Computed values

[RPBE ΔSCF on r2SCAN+rVV10 geometries] pristine TiN (100) facet, surface Ti atom (bonded to 5 N, and to Cl of the adsorbate; 0.1 Å below the adsorbate-free surface's top heavy atom; one of 3 alike) beside reacted Si(nPr)Cl3 (split into C3H7Cl2Si (on Ti) and Cl (on Ti)), areal coverage of 0.86 per square nanometer (remark: its lab check passed, but had no case like this; other products may be lower): ΔBE(Ti 2p3/2) vs. the substrate peak = 0.20 eV
[PBEsol ΔSCF on r2SCAN+rVV10 geometries] clean C54-TiSi2(001) slab, surface Ti atom (bonded to 8 Si, and to C and Co of the adsorbate; level with the adsorbate-free surface's top heavy atom) beside reacted CoCp(CO)2 (split into C5H5Co (on Si and Ti), CO (on Ti) and CO (on Si and Ti)), areal coverage of 0.64 per square nanometer (remark: its lab check passed, but had no case like this; the thin slab distorts; the surface is metastable, as it has a lower form; other products may be lower): ΔBE(Ti 2p3/2) vs. the substrate peak = 0.28 eV
[PBEsol ΔSCF on r2SCAN+rVV10 geometries] clean (101) face of TiO2 in the anatase structure, surface Ti atom (bonded to 5 O, and to F of the adsorbate; 0.7 Å below the adsorbate-free surface's top heavy atom; one of 2 alike) beside reacted MoF6 (split into F5Mo (on O and Ti) and F (on Ti)), areal coverage of 0.86 per square nanometer (remark: its lab check passed, but had no case like this; other products may be lower; less sure for a transition metal in a compound): ΔBE(Ti 2p3/2) vs. the substrate peak = -0.03 eV